{"compound": "HgCdSSe", "space_group": "R3m, no. 160", "system": "(112̄0) face, 8.5 Å thick", "method": "Stillinger-Weber (force field)", "surface energy [J/m²]": 0.70}
{"compound": "rock-salt NbC", "space_group": "Fm-3m", "system": "(001) surface, 13.5 Å film", "method": "MEAM (force field)", "surface energy [J/m²]": 2.46, "measured": "NbC (Fm-3m): mean surface energy 2.35 J/m²"}
{"compound": "PdAgAu₂", "space_group": "P6̄m2, no. 187", "system": "(112̄0) face, 4.3 Å thick", "method": "MACE-MPA-0 (machine-learned potential)", "surface energy [J/m²]": 1.04}
{"compound": "Zr3CN2", "space_group": "Immm", "system": "(010) surface, 9.3 Å film", "method": "PET-MAD-S 1.6 (machine-learned potential)", "surface energy [J/m²]": 1.57}